Computed values

Formula & Method & Photodiode f$_{3dB}$ [GHz] & Bandwidth × quantum efficiency [GHz] & Photodiode saturation current density [A/cm²] & Quantum efficiency η at λ = 213 nm [%] \\
\hline
ilmenite-type sodium metabismuthate & a photodiode's simulation (drift-diffusion, with HSE06's gap and AMSET on r²SCAN's bands) & 8.70 & 8.70 & 659.1 & 100 \\